We ran r2SCAN-D4//ωB97X-D3(BJ) on the gas-phase ion-pair formation e⁻ + Si(allyl)(OMe)3 → Si(OMe)3⁺ + allyl⁻ + e⁻ (remark: not checked against measurements) and found that its thermochemical threshold energy at 0 K is 8.91 eV. We ran TASK on an O vacancy near the interface of GeO2 on Ge(001) (4.9 Å into the amorphous GeO2 from interface 2, at a site bonded to 2 Ge) (remark: one site in one model; not converged with the cell's size; the same calculation in HSE06 missed its lab check) and found that its effective correlation energy U (charge +1) is -0.01 eV and its effective correlation energy U (charge 0) is 1.05 eV.